Relaxed structures from a DFT study of these cases:
- C on O's site with added H near the interface of amorphous SiO2 on amorphous InGaZnO4 (model 2)
- C on O's site near the interface of amorphous SiO2 on amorphous InGaZnO4 (model 2)

They can include metastable forms and reference structures, such as a clean host or a free molecule. Learned potentials proposed many of the starting structures, and made any amorphous part.

A periodic cell (CGa20In20O149Si35Zn20), relaxed in r2SCAN:
245
Lattice="11 0 0 0 11 0 0 0 26.7144" pbc="T T T"
O 6.99 1.459 0.141
In 8.425 5.82 0.128
O 3.502 9.017 0.143
In 10.989 9.012 0.051
Zn 9.025 1.133 0.227
O 7.239 3.964 0.547
Zn 10.725 3.495 0.613
O 6.702 6.922 0.757
O 6.775 9.491 0.913
Zn 5.902 0.199 0.99
O 9.739 10.512 0.984
Ga 2.544 10.486 1.099
Zn 2.658 7.524 1.236
O 9.717 7.756 1.256
Zn 2.358 2.519 1.728
O 3.96 6.213 1.707
O 4.234 0.009 1.785
O 9.543 2.376 1.785
O 1.437 9.145 1.816
O 1.029 4.041 2.01
O 1.629 0.815 2.149
O 9.091 5.303 2.104
In 8.479 9.189 2.248
Zn 10.565 0.69 2.439
Zn 10.71 6.548 2.36
In 7.897 3.414 2.569
In 5.724 6.642 2.607
O 3.526 3.283 2.993
O 1.493 6.807 2.951
In 2.841 5.21 3.193
O 6.611 1.95 3.319
Ga 4.58 10.215 3.448
O 7.481 7.61 3.466
O 8.952 10.759 3.532
Ga 1.65 8.562 3.637
O 6.758 5.042 3.652
O 3.555 8.708 3.712
In 0.067 3.562 3.787
Ga 8.504 5.952 3.841
O 6.377 10.138 3.768
Zn 4.838 2.35 4.007
Zn 1.933 0.786 4.244
O 0.17 1.589 4.242
Ga 7.375 0.627 4.397
O 9.145 4.031 4.376
O 10.074 6.731 4.418
O 3.877 0.584 4.467
O 4.451 6.218 4.451
O 0.949 9.971 4.636
Zn 10.102 0.034 5.139
O 1.559 4.605 5.064
Zn 6.912 8.647 5.138
Ga 5.761 5.119 5.344
Ga 3.739 7.676 5.477
O 8.639 1.289 5.619
O 4.61 3.594 5.607
O 1.817 7.742 5.568
O 5.041 8.974 5.985
Ga 2.787 3.556 6.086
In 0.273 6.308 6.093
O 8.334 9.536 6.139
O 6.179 0.946 6.199
O 6.684 6.733 6.164
O 2.39 1.737 6.255
In 9.026 3.19 6.365
O 7.073 4.228 6.424
In 4.314 0.051 6.492
Ga 1.133 9.431 6.488
O 10.98 10.898 6.928
O 9.601 5.239 7.033
O 3.979 6.642 7.085
Zn 6.129 2.679 7.218
Zn 7.84 0.351 7.259
O 10.9 2.93 7.323
Ga 7.808 5.792 7.322
O 2.718 9.882 7.288
Ga 0.908 1.408 7.375
Zn 5.576 7.713 7.513
O 10.946 8.303 7.541
Ga 9.141 8.863 7.608
O 2.778 4.045 7.85
O 8.022 2.229 8.095
O 1.07 6.075 8.24
Ga 2.951 5.854 8.358
O 8.467 7.328 8.363
Zn 0.013 4.437 8.499
O 4.494 0.626 8.577
Zn 3.349 2.438 8.816
O 8.371 10.114 8.808
O 1.699 1.315 9.042
O 5.416 3.132 8.956
O 7.11 5.394 9.072
O 5.443 8.713 9.069
In 3.594 9.739 9.187
Ga 0.657 7.736 9.331
O 2.553 7.821 9.632
Ga 8.63 2.681 9.748
O 9.487 4.39 9.942
Ga 5.612 4.704 9.895
O 3.997 5.66 9.91
Ga 8.699 6.174 9.859
O 10.034 1.548 10.069
Zn 9.779 10.649 10.086
In 7.029 9.078 10.304
O 0.252 9.385 10.266
In 5.378 1.444 10.373
Ga 0.774 2.005 10.45
O 1.209 3.829 10.617
O 10.498 6.786 10.557
O 3.691 2.586 10.788
O 7.404 2.183 11.069
O 7.914 7.27 11.141
O 3.44 10.558 11.078
Ga 3.582 7.148 11.184
O 6.048 10.699 11.326
Zn 10.823 4.926 11.438
Ga 2.879 4 11.537
O 8.675 9.866 11.599
O 5.834 4.8 11.736
In 1.538 10.096 11.755
O 5.22 7.918 11.898
O 0.903 1.111 12.042
O 2.807 5.755 12.26
In 9.629 8.084 12.286
O 2.634 8.292 12.396
In 7.544 0.452 12.558
Zn 7.071 3.515 12.564
In 6.667 6.511 12.701
In 4.384 9.745 12.809
O 8.272 4.963 13.018
O 10.59 3.747 13.119
O 2.791 3.418 13.315
O 10.562 6.276 13.286
Zn 1.396 7.09 13.347
O 6.186 2.075 13.448
O 0.28 9.017 13.395
In 1.01 2.279 13.713
O 8.12 7.754 13.818
O 2.413 10.543 13.808
O 8.988 0.878 13.877
Si 9.701 4.933 13.868
O 5.746 10.693 14.146
In 3.528 5.101 14.222
O 5.357 6.216 14.418
Si 1.13 9.895 14.531
Si 5.693 1.225 14.742
O 0.142 0.075 15.036
O 2.216 6.508 15.121
Si 9.51 0.131 15.186
O 4.202 1.589 15.261
Si 8.209 8.198 15.381
O 8.848 9.676 15.431
O 1.636 2.538 15.59
O 8.475 3.5 15.589
C 9.343 4.637 15.639
O 4.101 8.239 15.599
Si 5.359 7.212 15.736
O 1.513 8.947 15.777
O 6.674 8.093 15.917
O 6.729 1.544 15.966
Si 3.133 2.455 16.094
Si 2.594 7.793 16.07
O 3.842 4.018 16.168
O 9.098 7.272 16.352
O 9.253 1.052 16.483
Si 8.118 2.196 16.513
O 5.081 6.205 16.969
Si 9.252 5.8 17.059
Si 4.593 4.751 17.465
O 3.054 1.964 17.615
O 2.629 7.541 17.646
O 5.822 3.868 17.961
O 7.966 5.344 17.974
O 8.066 2.666 18.056
O 10.421 6.067 18.175
O 0.684 0.775 18.407
Si 7.321 3.992 18.584
O 3.559 4.883 18.672
Si 1.948 1.775 18.768
Si 2.522 7.923 19.215
O 1.334 3.187 19.256
O 9.829 9.767 19.268
O 2.939 9.456 19.491
Si 10.806 0.051 19.577
Si 10.777 6.518 19.691
O 1.035 7.532 19.672
O 2.854 1.09 19.927
O 3.53 7.045 20.105
O 7.338 3.968 20.191
Si 3.723 5.455 20.192
O 9.871 1.131 20.363
O 9.635 7.412 20.444
O 0.095 5.154 20.53
Si 2.52 10.632 20.534
Si 9.247 8.976 20.612
O 0.922 10.536 20.649
Si 1.203 3.973 20.667
O 5.189 5.265 20.768
O 7.654 9.044 20.97
O 2.609 4.687 21.061
Si 6.43 4.491 21.425
Si 9.349 0.581 21.805
O 0.924 2.831 21.778
O 9.78 9.968 21.841
O 7.726 0.536 21.897
O 3.168 10.552 21.983
Si 7.199 10.01 22.226
O 5.825 3.245 22.255
O 7.25 5.509 22.338
O 5.607 9.87 22.317
O 9.999 1.49 22.966
Si 4.373 10.617 23.033
Si 0.423 2.242 23.189
O 4.883 1.093 23.436
O 9.573 4.99 23.421
O 8.791 7.415 23.386
Si 5.294 2.633 23.633
Si 8.225 5.898 23.565
O 7.806 9.741 23.714
O 1.365 1.205 24.028
O 3.934 3.36 24.194
O 0.436 3.469 24.222
O 0.917 5.992 24.281
Si 8.846 8.687 24.389
O 3.847 9.893 24.367
Si 10.747 4.885 24.503
O 6.456 2.857 24.754
O 3.202 7.324 24.8
O 10.29 9.188 24.832
O 7.549 5.668 24.983
Si 2.036 6.357 25.392
O 5.565 8.319 25.45
Si 3.979 8.639 25.367
Si 1.203 1.247 25.656
Si 3.452 3.514 25.728
O 8.142 8.221 25.803
O 2.731 4.945 25.926
O 10.226 4.896 26.059
O 10.786 1.813 26.197
O 2.379 2.341 26.255
O 1.532 10.786 26.259
Si 6.372 2.927 26.378
O 1.289 7.136 26.596
Si 6.715 8.262 26.553
O 4.758 3.177 26.676

A periodic cell (CGa20In20O149Si35Zn20, charge -1, net moment 1 μB), relaxed in r2SCAN:
245
Lattice="11 0 0 0 11 0 0 0 26.7144" pbc="T T T"
O 6.991 1.46 0.139
In 8.405 5.82 0.116
In 10.999 9.019 0.074
Zn 9.024 1.141 0.231
O 3.515 9.049 0.155
O 7.242 3.972 0.532
Zn 10.708 3.513 0.625
O 6.693 6.939 0.74
O 6.806 9.523 0.916
O 9.748 10.526 0.986
Zn 5.945 0.241 1.112
Ga 2.543 10.518 1.111
Zn 2.662 7.559 1.259
O 9.717 7.771 1.268
Zn 2.336 2.539 1.745
O 3.95 6.226 1.682
O 4.226 0.039 1.803
O 9.518 2.389 1.771
O 1.432 9.171 1.811
O 1.005 4.056 2.018
O 9.065 5.311 2.1
O 1.612 0.837 2.154
In 8.49 9.203 2.271
Zn 10.687 6.54 2.374
Zn 10.549 0.718 2.45
In 7.878 3.42 2.58
In 5.707 6.651 2.594
O 3.557 3.324 2.928
O 1.476 6.823 2.93
In 2.829 5.229 3.187
O 6.578 1.939 3.289
O 7.462 7.621 3.454
Ga 4.544 10.234 3.467
O 8.923 10.8 3.531
O 6.729 5.044 3.634
Ga 1.609 8.574 3.642
O 3.516 8.728 3.694
O 6.348 10.164 3.747
In 0.05 3.607 3.815
Ga 8.472 5.96 3.848
Zn 4.805 2.368 4
O 0.14 1.623 4.238
Zn 1.897 0.813 4.272
Ga 7.338 0.646 4.423
O 9.116 4.053 4.397
O 4.422 6.239 4.417
O 10.051 6.726 4.418
O 3.842 0.608 4.481
O 0.894 10 4.614
Zn 10.065 0.079 5.146
O 1.547 4.629 5.067
Zn 6.87 8.659 5.112
Ga 5.714 5.121 5.325
Ga 3.699 7.694 5.454
O 1.777 7.764 5.537
O 8.612 1.334 5.629
O 4.56 3.61 5.581
O 5.012 8.993 5.955
Ga 2.758 3.591 6.118
In 0.231 6.315 6.116
O 6.639 6.716 6.12
O 8.29 9.555 6.097
O 6.16 0.945 6.202
O 2.341 1.774 6.261
In 9.016 3.232 6.407
O 7.021 4.209 6.407
In 4.284 0.055 6.498
Ga 1.066 9.459 6.461
O 10.957 10.949 6.927
O 3.962 6.652 7.03
O 9.531 5.291 7.125
Zn 6.125 2.664 7.247
O 2.67 9.863 7.25
Zn 7.841 0.369 7.274
Ga 7.715 5.776 7.326
Ga 0.873 1.46 7.399
O 10.874 2.997 7.401
O 10.85 8.294 7.44
Zn 5.554 7.729 7.484
Ga 9.034 8.82 7.573
O 2.789 4.083 7.88
O 8.026 2.247 8.114
O 1.057 6.079 8.182
Ga 2.953 5.918 8.353
O 8.188 7.388 8.369
O 4.413 0.588 8.567
Zn 10.998 4.48 8.651
Zn 3.33 2.474 8.847
O 8.358 10.112 8.78
O 5.384 3.036 8.985
O 1.657 1.399 9.067
O 7.165 5.231 9.074
O 5.401 8.704 9.056
Ga 0.648 7.786 9.223
In 3.523 9.686 9.155
O 2.564 7.727 9.558
Ga 8.592 2.675 9.788
O 4.123 5.708 9.814
Ga 8.704 6.147 9.813
Ga 5.623 4.616 9.902
O 0.497 9.546 10.02
Zn 9.835 10.547 9.999
O 9.483 4.358 10.121
O 9.949 1.484 10.163
O 10.327 7.029 10.251
In 7.04 8.917 10.276
In 5.251 1.292 10.412
Ga 0.688 1.974 10.494
O 3.67 2.603 10.831
O 1.055 3.795 10.791
O 3.498 10.578 11.046
O 7.335 2.119 11.066
Ga 3.684 7.071 11.117
O 7.88 7.095 11.189
O 6.096 10.58 11.322
O 8.743 9.706 11.516
Ga 2.752 3.913 11.624
O 5.835 4.717 11.745
In 1.572 10.086 11.722
Zn 10.595 4.668 11.846
O 5.294 7.826 11.863
O 0.915 1.067 12.063
O 2.951 5.686 12.229
In 9.655 7.91 12.255
O 2.711 8.263 12.293
In 7.666 0.388 12.386
Zn 6.859 3.344 12.613
In 4.423 9.633 12.731
In 6.681 6.377 12.758
O 10.781 6.258 12.864
Zn 1.46 7.035 13.161
O 0.3 9.037 13.303
O 2.627 3.402 13.402
O 8.084 4.671 13.39
O 6.172 1.786 13.458
O 10.337 3.352 13.456
O 8.969 0.701 13.847
In 1 2.066 13.844
O 2.422 10.507 13.794
O 8.182 7.506 13.874
In 3.466 5.08 14.239
O 5.562 10.443 14.235
Si 9.194 4.035 14.419
O 5.28 6.219 14.415
Si 1.131 9.846 14.475
Si 5.604 0.971 14.748
O 0.16 0.057 14.999
O 2.168 6.487 15.104
Si 9.52 10.969 15.137
O 4.155 1.54 15.233
O 8.972 9.476 15.334
O 8.306 3.02 15.351
Si 8.166 8.09 15.381
O 4.015 8.233 15.64
O 1.642 2.498 15.703
C 9.961 5.035 15.737
Si 5.295 7.244 15.705
O 6.593 8.159 15.798
O 1.43 8.911 15.754
O 6.592 1.176 16.04
Si 3.166 2.432 16.12
O 3.901 3.993 16.149
Si 2.509 7.76 16.065
Si 7.993 1.88 16.449
O 9.178 0.786 16.482
O 8.828 7.276 16.601
O 5.101 6.238 16.965
Si 9.444 5.923 17.229
Si 4.679 4.751 17.417
O 3.158 1.989 17.663
O 2.509 7.534 17.658
O 5.967 3.925 17.847
O 8.023 2.475 17.953
O 8.289 5.128 18.058
O 10.575 6.33 18.308
O 0.748 0.835 18.424
Si 7.435 3.849 18.538
O 3.669 4.824 18.652
Si 2.025 1.819 18.792
Si 2.618 7.948 19.218
O 1.413 3.234 19.285
O 9.888 9.808 19.306
O 3.029 9.491 19.461
Si 10.868 0.098 19.585
Si 10.917 6.625 19.861
O 1.216 7.575 19.912
O 2.911 1.122 19.962
O 3.729 7.065 19.972
O 7.366 3.795 20.149
Si 3.851 5.472 20.134
O 9.937 1.187 20.369
Si 2.586 10.645 20.523
O 0.173 5.191 20.594
O 9.768 7.5 20.603
O 0.988 10.551 20.634
Si 1.307 4.029 20.695
O 5.313 5.255 20.709
Si 9.329 9.054 20.678
O 2.709 4.779 21.037
O 7.733 9.109 21.007
Si 6.509 4.423 21.378
Si 9.401 0.666 21.82
O 1.049 2.89 21.813
O 7.779 0.599 21.922
O 9.854 10.066 21.886
O 3.225 10.523 21.97
O 5.834 3.244 22.247
O 7.37 5.432 22.265
O 5.671 9.908 22.348
Si 7.259 10.069 22.261
O 10.042 1.611 22.953
Si 4.407 10.627 23.043
Si 0.49 2.307 23.206
O 4.878 1.115 23.432
O 9.646 5.032 23.417
O 8.758 7.433 23.367
Si 8.264 5.889 23.536
Si 5.301 2.651 23.634
O 7.873 9.791 23.741
O 1.386 1.23 24.034
O 3.945 3.385 24.191
O 0.506 3.521 24.25
O 0.957 6.038 24.287
Si 8.867 8.681 24.4
O 3.858 9.912 24.368
Si 10.795 4.929 24.524
O 6.469 2.859 24.747
O 3.244 7.347 24.815
O 10.325 9.138 24.838
O 7.568 5.644 24.941
Si 2.073 6.389 25.407
Si 4.001 8.673 25.386
O 5.591 8.375 25.451
Si 1.21 1.27 25.666
Si 3.462 3.531 25.731
O 8.152 8.213 25.802
O 2.754 4.967 25.927
O 10.241 4.932 26.064
O 10.786 1.836 26.185
O 2.384 2.365 26.253
O 1.542 10.81 26.261
Si 6.379 2.925 26.374
O 1.313 7.163 26.6
Si 6.731 8.295 26.564
O 4.769 3.183 26.665

A periodic cell (CGa20In20O149Si35Zn20, charge -2), relaxed in r2SCAN:
245
Lattice="11 0 0 0 11 0 0 0 26.7144" pbc="T T T"
In 8.393 5.852 0.114
In 0.019 9.024 0.076
Zn 9.025 1.13 0.226
O 7.011 1.47 0.156
O 3.5 9.052 0.158
O 7.232 3.992 0.521
Zn 10.694 3.522 0.62
O 6.697 6.998 0.751
O 6.834 9.593 0.953
O 9.771 10.527 0.995
Ga 2.569 10.527 1.119
Zn 2.663 7.562 1.265
O 9.729 7.76 1.254
Zn 6.077 0.373 1.423
Zn 2.334 2.545 1.733
O 3.948 6.223 1.675
O 4.248 0.025 1.825
O 9.513 2.388 1.766
O 1.438 9.18 1.815
O 0.999 4.054 2.013
O 9.054 5.309 2.09
O 1.624 0.843 2.157
In 8.512 9.184 2.276
Zn 10.557 0.721 2.444
Zn 10.684 6.518 2.369
In 7.863 3.41 2.559
In 5.704 6.645 2.59
O 3.585 3.329 2.886
O 1.473 6.818 2.92
O 6.552 1.844 3.182
In 2.828 5.22 3.182
O 7.464 7.605 3.461
Ga 4.514 10.208 3.483
O 8.906 10.792 3.533
O 6.713 5.018 3.62
Ga 1.589 8.564 3.644
O 3.496 8.704 3.7
O 6.326 10.153 3.749
In 0.039 3.608 3.814
Ga 8.466 5.94 3.848
Zn 4.785 2.342 3.985
O 0.128 1.619 4.226
Zn 1.885 0.809 4.282
Ga 7.325 0.623 4.439
O 9.091 4.035 4.382
O 4.415 6.229 4.411
O 10.053 6.704 4.408
O 3.829 0.596 4.494
O 0.88 9.996 4.615
Zn 10.057 0.083 5.143
O 1.549 4.618 5.056
Zn 6.861 8.638 5.116
Ga 5.699 5.105 5.318
Ga 3.685 7.681 5.453
O 1.761 7.758 5.538
O 8.601 1.344 5.619
O 4.547 3.588 5.558
O 4.999 8.986 5.95
Ga 2.749 3.582 6.12
In 0.218 6.303 6.126
O 6.621 6.707 6.109
O 8.276 9.557 6.091
O 6.156 0.944 6.186
O 2.322 1.769 6.263
In 9.014 3.238 6.415
O 7.002 4.197 6.401
In 4.279 0.047 6.511
Ga 1.054 9.457 6.464
O 10.945 10.953 6.926
O 3.955 6.639 7.021
O 9.509 5.289 7.103
Zn 7.843 0.372 7.278
Zn 6.122 2.657 7.261
Ga 7.698 5.771 7.317
O 2.656 9.863 7.254
Ga 0.863 1.459 7.415
O 10.872 3.002 7.41
O 10.839 8.296 7.442
Zn 5.54 7.721 7.486
Ga 9.021 8.82 7.572
O 2.787 4.084 7.878
O 8.021 2.244 8.113
O 1.043 6.07 8.182
Ga 2.943 5.925 8.354
O 8.171 7.384 8.352
O 4.404 0.592 8.57
Zn 0.034 4.456 8.699
O 8.351 10.112 8.776
Zn 3.32 2.48 8.861
O 5.371 3.03 8.992
O 5.39 8.719 9.044
O 1.647 1.402 9.083
O 7.148 5.229 9.062
Ga 0.641 7.792 9.228
In 3.506 9.691 9.167
O 2.555 7.721 9.533
Ga 8.583 2.673 9.795
O 4.13 5.722 9.799
Ga 8.688 6.15 9.802
Ga 5.615 4.612 9.912
O 0.503 9.555 10.03
Zn 9.829 10.542 9.999
O 9.465 4.362 10.105
O 9.944 1.481 10.16
O 10.312 7.036 10.24
In 7.015 8.914 10.291
In 5.23 1.294 10.435
Ga 0.678 1.97 10.521
O 3.654 2.619 10.845
O 1.031 3.808 10.763
O 7.325 2.124 11.067
Ga 3.683 7.065 11.113
O 3.497 10.595 11.05
O 7.866 7.095 11.176
O 6.092 10.584 11.324
O 8.738 9.71 11.506
Ga 2.713 3.914 11.641
O 5.829 4.709 11.745
In 1.567 10.116 11.742
Zn 10.546 4.672 11.845
O 5.293 7.831 11.856
O 0.921 1.101 12.106
O 2.951 5.684 12.223
In 9.644 7.917 12.253
O 2.699 8.262 12.253
In 7.665 0.393 12.389
Zn 6.881 3.354 12.636
In 4.41 9.626 12.742
In 6.679 6.372 12.766
O 10.766 6.265 12.86
Zn 1.444 7.057 13.164
O 0.315 9.027 13.325
O 2.536 3.436 13.421
O 10.197 3.363 13.354
O 8.04 4.726 13.401
O 6.18 1.775 13.452
O 9.006 0.708 13.816
O 8.163 7.568 13.842
O 2.462 10.457 13.791
In 0.848 2.178 13.881
In 3.436 5.09 14.249
O 5.591 10.424 14.226
O 5.261 6.226 14.414
Si 9.174 4.111 14.46
Si 1.152 9.852 14.487
Si 5.633 0.951 14.748
O 0.17 0.058 14.986
O 2.179 6.541 15.079
Si 9.53 10.985 15.125
O 4.189 1.523 15.233
O 8.232 3.037 15.311
O 8.931 9.519 15.34
Si 8.199 8.088 15.375
O 1.65 2.375 15.707
Si 5.308 7.225 15.721
O 4.048 8.246 15.675
C 10.086 4.823 15.802
O 6.636 8.092 15.848
O 1.46 8.951 15.789
O 6.624 1.14 16.036
Si 3.169 2.389 16.108
O 3.871 3.972 16.142
Si 2.529 7.785 16.072
Si 8.004 1.905 16.43
O 9.216 0.839 16.454
O 8.971 7.283 16.521
O 5.076 6.207 16.963
Si 9.475 5.851 17.115
Si 4.654 4.721 17.413
O 3.174 1.975 17.665
O 2.516 7.518 17.657
O 5.937 3.893 17.85
O 8.024 2.491 17.939
O 8.241 5.159 17.976
O 10.525 6.293 18.298
O 0.755 0.814 18.422
Si 7.431 3.878 18.497
O 3.654 4.807 18.657
Si 2.029 1.806 18.782
Si 2.595 7.929 19.217
O 1.412 3.214 19.284
O 9.886 9.802 19.307
O 3.013 9.471 19.465
Si 10.87 0.089 19.583
Si 10.883 6.6 19.824
O 1.185 7.557 19.889
O 2.911 1.107 19.957
O 3.702 7.05 19.985
O 7.376 3.843 20.119
Si 3.835 5.457 20.136
O 9.94 1.181 20.364
Si 2.581 10.633 20.52
O 0.161 5.179 20.587
O 9.756 7.487 20.604
O 0.984 10.546 20.643
Si 1.292 4.019 20.685
O 5.295 5.252 20.724
Si 9.326 9.041 20.675
O 2.696 4.761 21.04
O 7.729 9.103 21.01
Si 6.521 4.439 21.361
Si 9.398 0.66 21.811
O 1.033 2.883 21.809
O 7.774 0.598 21.904
O 9.846 10.06 21.884
O 3.228 10.515 21.965
O 5.875 3.246 22.24
O 7.371 5.453 22.259
Si 7.26 10.07 22.259
O 5.673 9.899 22.357
O 10.03 1.603 22.952
Si 4.407 10.629 23.039
Si 0.475 2.307 23.203
O 4.885 1.121 23.407
O 9.647 5.065 23.416
O 8.748 7.46 23.378
Si 8.26 5.912 23.533
Si 5.324 2.651 23.62
O 7.88 9.819 23.742
O 1.378 1.235 24.032
O 3.968 3.389 24.178
O 0.484 3.525 24.243
O 0.975 6.037 24.285
Si 8.866 8.707 24.41
O 3.848 9.925 24.366
Si 10.796 4.944 24.522
O 6.487 2.844 24.742
O 3.268 7.357 24.82
O 10.331 9.151 24.842
O 7.563 5.666 24.937
Si 2.093 6.394 25.402
Si 4.007 8.695 25.395
O 5.601 8.437 25.476
Si 1.216 1.277 25.665
Si 3.479 3.532 25.718
O 8.15 8.26 25.816
O 2.776 4.971 25.913
O 10.236 4.948 26.06
O 10.79 1.839 26.187
O 2.389 2.377 26.238
O 1.556 10.822 26.267
Si 6.392 2.917 26.369
O 1.326 7.164 26.592
Si 6.738 8.373 26.597
O 4.781 3.178 26.652

A periodic cell (CGa20In20O149Si35Zn20, charge +3, net moment 1 μB), relaxed in r2SCAN:
245
Lattice="11 0 0 0 11 0 0 0 26.7144" pbc="T T T"
O 4.708 3.208 0.009
In 10.953 9.047 0.002
In 8.392 5.889 0.117
O 3.445 9.073 0.079
Zn 9.001 1.191 0.233
O 6.975 1.528 0.211
Zn 10.724 3.555 0.582
O 7.194 4.033 0.586
O 6.62 6.957 0.73
Zn 5.84 0.216 0.901
O 6.717 9.52 0.9
O 9.706 10.553 0.967
Ga 2.509 10.511 1.072
Zn 2.642 7.567 1.188
O 9.682 7.796 1.222
Zn 2.361 2.535 1.719
O 3.9 6.252 1.734
O 4.199 0.037 1.768
O 1.438 9.155 1.816
O 9.586 2.451 1.858
O 1.04 4.081 1.994
O 9.076 5.359 2.102
O 1.6 0.835 2.157
In 8.441 9.232 2.196
Zn 10.692 6.616 2.326
Zn 10.561 0.689 2.417
In 7.877 3.474 2.559
In 5.681 6.677 2.591
O 1.435 6.829 3.027
O 3.438 3.276 3.096
In 2.779 5.225 3.181
O 6.612 2.029 3.371
O 7.432 7.664 3.428
Ga 4.566 10.255 3.424
O 8.949 10.789 3.51
Ga 1.671 8.595 3.622
In 10.991 3.517 3.683
O 6.738 5.095 3.655
O 3.569 8.732 3.741
Ga 8.474 6.027 3.808
O 6.354 10.194 3.801
Zn 4.831 2.379 4.028
Zn 1.93 0.81 4.216
Ga 7.403 0.663 4.343
O 0.168 1.596 4.302
O 9.143 4.097 4.389
O 10.004 6.845 4.419
O 3.864 0.606 4.477
O 4.416 6.221 4.489
O 0.967 9.977 4.656
Zn 10.088 0.032 5.131
O 1.509 4.609 5.085
Zn 6.908 8.689 5.109
Ga 5.756 5.142 5.335
Ga 3.749 7.679 5.508
O 8.618 1.313 5.624
O 1.844 7.748 5.628
O 4.615 3.614 5.661
In 0.291 6.31 5.954
O 5.032 8.985 6.027
Ga 2.772 3.567 6.065
O 6.69 6.788 6.14
O 8.35 9.567 6.095
O 6.146 0.999 6.281
O 2.393 1.753 6.306
In 8.993 3.227 6.337
O 7.072 4.282 6.448
In 4.309 0.053 6.481
Ga 1.161 9.456 6.49
O 10.963 10.905 6.943
O 9.629 5.328 7.016
Zn 7.816 0.412 7.236
Zn 6.097 2.738 7.236
O 4.009 6.659 7.196
Ga 0.855 1.452 7.342
Ga 7.838 5.876 7.267
O 2.721 9.906 7.345
O 10.828 2.963 7.355
Zn 5.616 7.752 7.524
Ga 9.2 8.922 7.538
O 10.986 8.327 7.552
O 2.767 4.005 7.867
O 8.024 2.317 8.147
Zn 10.925 4.54 8.411
Ga 2.956 5.78 8.369
O 1.107 6.097 8.363
O 8.471 7.432 8.361
O 4.489 0.63 8.608
O 8.465 10.216 8.735
Zn 3.307 2.332 8.758
O 1.59 1.371 9.039
O 5.392 3.135 9.031
O 7.116 5.497 9.014
O 5.517 8.758 9.092
In 3.656 9.736 9.204
Ga 0.719 7.806 9.289
Ga 8.636 2.784 9.79
Ga 8.683 6.271 9.84
O 2.604 7.878 9.76
Ga 5.699 4.735 9.851
Zn 9.93 10.791 9.911
O 9.509 4.526 10.015
O 3.911 5.488 10.056
O 10.026 1.68 10.247
In 7.175 9.197 10.184
O 0.333 9.472 10.234
In 5.364 1.426 10.393
Ga 0.798 2.123 10.491
O 10.52 6.968 10.553
O 3.524 2.422 10.808
O 1.249 3.893 10.92
O 7.415 2.25 11.141
O 7.952 7.376 11.147
O 3.542 10.61 11.124
Ga 3.109 4.199 11.329
Ga 3.5 7.193 11.307
Zn 0.009 5.247 11.353
O 6.166 10.715 11.375
O 8.815 10.016 11.452
O 6.074 4.873 11.637
In 1.601 10.13 11.734
O 5.197 7.834 11.882
O 1.066 1.163 12.018
In 9.713 8.283 12.169
O 2.601 5.85 12.341
In 7.758 0.532 12.512
O 2.736 8.449 12.545
Zn 6.903 3.524 12.689
In 6.682 6.573 12.689
In 4.57 9.69 12.733
O 3.896 3.589 12.95
In 2.624 1.881 13.152
O 10.58 6.216 13.189
O 8.159 5.017 13.421
O 0.36 9.068 13.43
Zn 1.459 7.225 13.48
O 6.442 1.928 13.608
O 8.239 7.821 13.734
O 2.358 10.825 13.842
O 8.668 0.007 14.219
Si 9.521 5.426 14.159
In 3.482 5.077 14.27
O 5.598 10.58 14.258
O 5.428 6.167 14.445
Si 1.161 10.017 14.594
Si 5.726 1.087 14.818
O 2.087 3.105 14.801
O 10.307 4.195 14.886
O 4.202 1.648 15.122
O 2.308 6.564 15.172
Si 8.383 7.879 15.336
O 0.076 10.951 15.306
Si 9.495 10.636 15.512
O 9.145 6.344 15.653
O 4.327 8.172 15.73
O 1.793 9.033 15.697
O 8.721 2.894 15.828
Si 5.51 7.067 15.816
Si 3.14 2.622 15.911
O 9.339 9.025 15.867
O 6.94 7.789 16.018
C 9.687 3.818 16.07
Si 2.774 7.837 16.119
O 6.588 1.341 16.168
O 3.969 4.03 16.238
O 8.98 0.435 16.817
Si 8.032 1.724 16.79
O 5.266 6.098 17.077
O 2.512 1.971 17.195
Si 9.342 5.302 17.16
Si 4.653 4.701 17.582
O 2.699 7.571 17.682
O 7.988 4.996 17.949
O 5.77 3.7 18.124
O 10.324 6.137 18.099
O 0.441 0.783 18.337
O 7.948 2.345 18.267
Si 1.724 1.766 18.587
Si 7.268 3.733 18.724
O 3.527 4.886 18.685
O 1.22 3.181 19.178
Si 2.511 7.918 19.26
O 9.758 9.733 19.294
Si 10.691 0.047 19.584
O 2.802 1.072 19.572
O 0.982 7.536 19.587
O 2.935 9.436 19.559
Si 10.728 6.538 19.677
Si 3.663 5.413 20.232
O 3.447 7.001 20.184
O 7.343 3.903 20.302
O 9.767 1.122 20.378
O 0.033 5.135 20.431
O 9.581 7.393 20.434
Si 2.497 10.729 20.436
Si 1.121 3.93 20.62
Si 9.18 8.96 20.644
O 0.9 10.624 20.59
O 5.14 5.186 20.762
O 2.529 4.617 21.042
O 7.591 9.019 20.994
Si 6.375 4.461 21.49
O 0.82 2.796 21.726
Si 9.272 0.568 21.829
O 7.651 0.521 21.896
O 9.739 9.96 21.85
O 3.176 10.88 21.869
Si 7.104 10.005 22.223
O 5.776 3.211 22.306
O 5.51 9.887 22.271
O 7.162 5.527 22.367
O 9.929 1.48 22.983
Si 4.304 10.674 22.993
Si 0.352 2.243 23.172
O 9.514 5.018 23.404
O 8.734 7.437 23.376
O 4.897 1.062 23.576
Si 8.166 5.923 23.57
Si 5.265 2.621 23.7
O 7.71 9.745 23.712
O 1.307 1.229 24.029
O 3.895 3.354 24.227
O 0.378 3.49 24.181
O 3.679 9.843 24.222
O 0.87 6.008 24.275
Si 8.776 8.712 24.375
Si 10.693 4.905 24.479
O 6.425 2.902 24.809
O 3.174 7.299 24.811
O 10.217 9.232 24.809
O 7.503 5.694 24.994
Si 3.909 8.666 25.298
Si 1.986 6.359 25.391
O 5.51 8.417 25.406
Si 1.146 1.276 25.653
Si 3.407 3.528 25.752
O 8.085 8.242 25.799
O 2.663 4.946 25.95
O 10.178 4.925 26.041
O 10.739 1.864 26.207
O 2.339 2.344 26.278
O 1.451 10.811 26.267
Si 6.331 2.984 26.425
Si 6.644 8.297 26.523
O 1.245 7.157 26.596
